Simulation summary

Cl-doped Σ13 (320)[001] symmetric tilt grain boundary in fcc Cu, Γ = 1/0.69 atoms/nm²
functional: r2SCAN
remark: this method missed its lab check
segregation energy at the most stable site, relative to a substitutional site in bulk Cu (negative = favorable segregation): -1.00 eV